Simulation summary

YNiAl₄Si₂ [R3̄m] by GGA-PBE -> density 3.54 g/cm³, energy above competing phases -5 meV/atom, cohesive energy 4.43 eV/atom, states at Fermi level 0.24 per eV per atom
anti-K2NiF4-type Ca₄As₂O by r2SCAN+rVV10 -> volume 22 Å³/atom